Calculated properties

Pb2TiRuO6 (I4/m), F substituting for O (site 1 of 2), 8.33% F | HSEsol | net spin moment of the cell 3 μB | largest spin moment on one atom 1.077 μB
In2Ga2SSe3 (#156) | B3LYP | calculated band gap 1.47 eV
Heusler NbNi2Al | LDA | density of states within about 0.2 eV of the Fermi level 0.643 states/eV per atom | mean Fermi velocity 3.194 10⁵ m/s
TiV3O8 (#65) | LDA | density of states within about 0.4 eV of the Fermi level 0.531 states/eV per atom | spin polarisation near the Fermi level 66.75 % | largest spin moment on one atom 0.769 μB
K2PdCl4 (#123), under +0.75% of biaxial strain in the (001) plane | GGA-PBEsol | lattice constant a 7.037 Å | lattice constant c 4.045 Å; vs experimental value: unstrained K2PdCl4 (H1_5 type, P4/mmm): a = 7.05, c = 4.11 Å
Rh3Co2Al5(1 0 0) surface (#12), 6.0 Å film | GGA-PBE | density of states within about 0.2 eV of the Fermi level 0.611 states/eV per atom
ordered Ge0.5Si0.5O2 (#109) | GGA-PBEsol | lattice constant a 6.099 Å | lattice constant c 5.568 Å | density 5.283 g/cm³ | mean distance to the nearest neighbour 1.788 Å | shortest distance between two atoms 1.764 Å
ordered Sn0.125Si0.375Ge0.5 (#8), neutral Ge monovacancy (V_Ge) (site 8 of 8), 48-atom cell, from the pure elements | vdW-DF-cx (remark: doubtful: it includes the strain energy of another functional's geometry) | formation energy 0.00 eV
WSeTe (R3m), sheet, 2 layers | B3LYP | calculated smallest direct gap 1.786 eV
HfO2(1 0 0) surface (#137), 3.6 Å film | GGA-PBE | ionization energy 6.14 eV
MgAl3B8 (#191) | GGA-PBE | lattice constant a 3.025 Å | lattice constant c 13.29 Å
ThCd3(0001) surface (#194), 9.8 Å film | r²SCAN | work function 3.52 eV
InGaAlAs3 (#44) | GGA-PBEsol | lowest optical phonon at the zone centre (negative if imaginary) 56.10 cm⁻¹
orthorhombic Cu2GeSe3(1 0 0) surface, 4.0 Å film | GGA-PBEsol | electron affinity 4.24 eV
ZnSiPAs (Cc), (010) surface, 11.6 Å film | r²SCAN | electron affinity 4.59 eV
luzonite-type In0.25Ga0.75P | SCAN | volume 21.4 Å³ per atom